First-principles data

Compound; Case; Method; Remark; min. d(Cl–Pd), adsorbate Cl to surface Pd [Å]; min. d(Si–Pd), adsorbate Si to surface Pd [Å]; Largest Si-Cl bond length change upon adsorption [Å]
SiCl4 on an otherwise clean Pd(111) surface; coverage 0.95 per nm², intact; r2SCAN+rVV10; at best metastable, as a reacted form is lower in r2SCAN+rVV10; 2.42; 2.33; 0.189